Calculated properties

Within DFT-HSE06, Sn<sub>3</sub>TiO<sub>8</sub> (Immm) is found to have a computed E<sub>g</sub>^dir of 3.57 eV.